Calculated properties

[r2SCAN+rVV10] Cs3TbTm2Se6 (space group C2/m, no. 12): hole mass (along b) = 0.54 m_e, hole mass (along a) = 0.54 m_e, hole mass (normal to the ab plane) = 4.1 m_e
[r2SCAN] Na4Sc3VSe8 (space group R-3m): hole mass (in the ab plane) = 0.78 m_e, hole mass (along c) = 10 m_e
[r2SCAN+rVV10] K2CdBr3Cl (space group Immm): hole mass (along b) = 1.1 m_e, hole mass (along c) = 2.6 m_e, hole mass (along a) = 13 m_e
[r2SCAN] La3Re2O9 (space group P-1, no. 2): hole mass (at 10° from b) = 4.9 m_e, hole mass (at 12° from a) = 16 m_e